{"compound": "Ba2Cu7(AsO4)6", "space_group": "P-1, triclinic", "method": "r²SCAN+U", "remark": "without scattering by spins", "lattice thermal conductivity along the a axis at 300 K from the Boltzmann transport equation with r2SCAN+U [W/(m·K)]": 2.22, "r2SCAN+U phonon thermal conductivity in the b direction at 300 K from the Boltzmann transport equation [W/(m·K)]": 1.59, "phonon thermal conductivity in the c direction at 300 K from the BTE with r2SCAN+U force constants [W/(m·K)]": 2.05, "largest principal value of the r2SCAN+U BTE lattice thermal conductivity tensor at 300 K [W/(m·K)]": 2.34, "average κ_L at 300 K without isotope scattering (r2SCAN+U, phonon BTE) [W/(m·K)]": 1.96}
{"compound": "PdAg7", "space_group": "Fm-3m", "method": "r2SCAN", "shear elastic modulus [GPa]": 35, "E-modulus [GPa]": 95}